Simulation summary

According to r²SCAN, Li substituting for Hg in HgGa2Se3Te (P1) (1 in 5) has a lattice constant a of 5.850 Å, a lattice constant b of 5.937 Å, a lattice constant c of 6.798 Å, a mean distance from the doped site to its 4 nearest neighbours of 2.603 Å and a change in volume per atom of -1.199 %.
At the GGA-PBEsol level, the (11-20) surface of CsLiZrF6 (P312) (8.2 Å film) shows an ionization potential of 7.08 eV.